First-principles data

clean copper (111) surface, ordered monolayer of the alkyne C6H10 (R-C≡CH → RCC* + ½ H2, R = butyl), packing density 4.55 molecules/nm², 1 per supercell by BEEF-vdW on rev-vdW-DF2 geometries (remark: not checked against measurements) => ΔE_rxn per molecule (vs uncoated surface + gas, negative if favourable) -0.50 eV, work function Φ of the uncoated substrate 4.98 eV
clean molybdenum (110) surface, ordered monolayer of the carboxylic acid C11H5F17O2 (R-COOH → RCOO* + ½ H2, R = 1H,1H,2H,2H-perfluorodecyl), packing density 2.38 molecules/nm², 1 per supercell by rev-vdW-DF2 (remark: not checked against measurements; a carboxylate has bent over, and binds through its carbon too) => ΔE_rxn per molecule (vs uncoated surface + gas, negative if favourable) -3.01 eV, area-normalized reaction energy with respect to the uncoated substrate and the vapor (negative values favorable) -7.2 eV/nm²
hydroxylated (0001) surface of α-Al2O3 with a bridging OH coverage of 15.3 per nm², ordered monolayer of the silanetriol C12H28O3Si (O-H* + R-Si(OH)3 → O-Si(OH)2R* + H2O, R = dodecyl), packing density 5.11 molecules/nm², 1 per supercell by optB88-vdW on rev-vdW-DF2 geometries (remark: not checked against measurements; the silanes aren't cross-linked) => ΔE_rxn per molecule (vs uncoated surface + gas, negative if favourable) -1.36 eV
clean tungsten (110) surface, ordered monolayer of the carboxylic acid C13H26O2 (R-COOH → RCOO* + ½ H2, R = dodecyl), packing density 4.04 molecules/nm², 2 per supercell by optB88-vdW on rev-vdW-DF2 geometries (remark: not checked against measurements) => ΔE_rxn per molecule (vs uncoated surface + gas, negative if favourable) -3.55 eV